DFT results

Within r2SCAN with semicore states, an O atom (bonded to 1 In, 1 Ga and 2 Zn at 1.83 to 2.14 Å) in amorphous InGaZnO4 (defect-free, quenched sample 5) (remark: such values missed their lab check; a learned potential made the glass) is found to have a quadrupole coupling C_Q of ¹⁷O of -3.00 MHz.